Calculated properties

the Si-containing Σ7 (0001) CSL twist boundary in hcp Ru (Ru-site substitution, solute areal density 2.26 nm⁻²) was studied in LAK + Landauer transport (remark: the same calculation in r2SCAN missed its lab check on pure metals' clean boundaries; the solute changed the boundary's structure; may not be converged), where its segregation-induced change in GB specific resistance equals 0.029 fΩ m², its area-normalized resistance equals 0.662 fΩ m², its average electron reflection coefficient equals 52.9 % and its area-normalised Landauer conductance, G/A equals 0.7983 ×10¹⁵ S/m².

H at the Σ5 (210)[001] symmetric tilt grain boundary in bcc Mo (interstitial, 1.13 solute atoms per nm²) was studied in LAK + Landauer transport (remark: the same calculation in r2SCAN missed its lab check on pure metals' clean boundaries; may not be converged), where its segregation-induced change in GB specific resistance equals 0.016 fΩ m², its area-normalized resistance equals 1.01 fΩ m², its average electron reflection coefficient equals 54.0 % and its area-normalised Landauer conductance, G/A equals 0.5362 ×10¹⁵ S/m².

Within r²SCAN + Landauer transport, Al at the Σ27 (115)[1-10] symmetric tilt grain boundary in fcc Cu (Cu-site substitution, solute areal density 3.01 nm⁻²) (remark: this method missed its lab check on pure metals' clean boundaries; may depend on the cell's size; may not be converged; the boundary changed form in its last relaxation) is found to have a segregation-induced change in GB specific resistance of 0.069 fΩ m², an area-normalized resistance of 0.190 fΩ m², an average electron reflection coefficient of 17.7 % and an area-normalised Landauer conductance, G/A of 0.9295 ×10¹⁵ S/m².